According to r2SCAN + SOC, ullmannite-type BiIrS has a spin splitting of the valence band of 370 meV and a spin-orbit-induced spin splitting in the conduction band of 33 meV. At the r2SCAN level, Ti6Nb2V in C2/m shows a 3d-projected electron count per Ti site in the occupied bands of 2.9, a centroid of the occupied Ti 3d PDOS (EF = 0) of -1.18 eV, a 4d-projected electron count per Nb site in the occupied bands of 4.5, a centroid of the occupied Nb 4d PDOS (EF = 0) of -1.59 eV, a 3d-projected electron count per V site in the occupied bands of 3.9 and a centroid of the occupied V 3d PDOS (EF = 0) of -1.38 eV. At the r2SCAN level, cubic Mo6AlSn in #200 shows a 4d-projected electron count per Mo site in the occupied bands of 5.3, a centroid of the occupied Mo 4d PDOS (EF = 0) of -2.72 eV, a 3p-projected electron count per Al site in the occupied bands of 2.2, a centroid of the occupied Al 3p PDOS (EF = 0) of -3.26 eV, a 5s-projected electron count per Sn site in the occupied bands of 1.1 and a centroid of the occupied Sn 5s PDOS (EF = 0) of -9.25 eV. According to r2SCAN, LaPdGa in Pnma has an energy width ΔE of the hyperbolic window of 0.00 eV and an absorptive part ε2 of the interband dielectric function averaged from 800 to 2500 nm of 49.